1. tetragonal (P42/nmc) ZrO2 with Ca on 3.12% of the cation sites, compensating vacancies on 1.56% of the O sites and uncompensated vacancies on 1.56% of the O sites, stress-free, one quasi-random Zr31CaO62 cell: DFT-PBEsol (remark: not checked against measurements) average ion-clamped dielectric constant ε∞ 5.81